Simulation summary

1. amorphous phase of InGaZnO4 (3 K/ps quench), Ga atom (bonded to 4 O; 3.20 Å from the defect) at an O vacancy holding one H (charge +1; as H on metal; the missing O was bonded to 2 In, 1 Ga and 1 Zn; nearest metals In at 2.1 Å, Zn at 2.2 Å, Ga at 2.2 Å, In at 2.8 Å and Ga at 3.3 Å): r2SCAN meta-GGA (remark: such values missed their lab check; a learned potential made the glass; includes a lasting rearrangement of the glass; the sign means little, as η is near 1) ⁷¹Ga C_Q 22.1 MHz, quadrupole asymmetry parameter η 0.96
2. process CrCl4(g) + e⁻ → CrCl3(g) + Cl⁺(g) + 2e⁻: PBE0-D3(BJ)//ωB97X-D3(BJ) (remark: not checked against measurements) reaction threshold energy from thermochemistry at 0 K 15.38 eV
3. non-crystalline Al2O3 with 7.2 surface OH groups per square nanometer, reaction [C6H5S]* + MoO2Cl2 → Cl* + [C6H5S]MoO2Cl at a full inhibitor layer of benzenethiol (bound by PhSH + OH* → C6H5S* + H2O; 2.7 per nm²), less one molecule per cell,, in-plane cell area 1.11 nm²: ωB97M-V//r2SCAN+rVV10 (remark: not checked against measurements; from a constrained structure, not a true saddle; one patch of a glass that a learned potential made; the slab has a lower form; the true top may be higher) ΔE‡ relative to the separated reactants -0.49 eV, activation energy from the adsorbed state 0.77 eV
4. amorphous In2O3, O atom (neighbours In at 2.03 Å (which has 5 O), In at 2.19 Å (6 O), In at 2.21 Å (6 O), In at 2.22 Å (5 O); 2.58 Å from the defect) at an O vacancy (charge +2; the missing O was bonded to 4 In; nearest metals In at 1.9 Å, In at 2.3 Å, In at 2.6 Å, In at 2.8 Å and In at 3.0 Å): r2SCAN ΔSCF (remark: not checked against measurements; a learned potential made the glass; without the cell's charged background, about 0.2 eV higher per unit of positive charge) core-electron binding energy shift ΔCEBE of O 1s from the O mean in the defect-free film 0.81 eV